Calculated properties

Crystal & Space group & System & Theory & Result \\
\hline
Ti4W5 & P-3m1 & +2% biaxial strain in the (10-10) plane, other dimensions held & r2SCAN & density of states within about 0.2 eV of the Fermi level 1.232 states/eV per atom; energy relative to the unstrained cell 17.23 meV/atom; mean in-plane stress, positive in tension 8.130 GPa \\
cubic MgPt$_{2}$ & Fd$\bar{3}$m & - & LAK & density of states within about 0.2 eV of the Fermi level 0.631 states/eV per atom \\
tetragonal HfIr$_{5}$Al$_{4}$ & P4/mmm & uniaxial strain ε = +1.5% along [001] & LDA & density of states within about 0.2 eV of the Fermi level 0.227 states/eV per atom \\
monoclinic SnWSe$_{4}$ & P2/m & - & HSE06 & density of states within about 0.2 eV of the Fermi level 0.230 states/eV per atom \\